Compound	Symmetry	Case	Functional	Bader charge of the Mo atom (defect charge 0) [e]
BiSbTe3	P2/m	Mo on Sb's site, an ordered alloy	r2SCAN+rVV10	0.92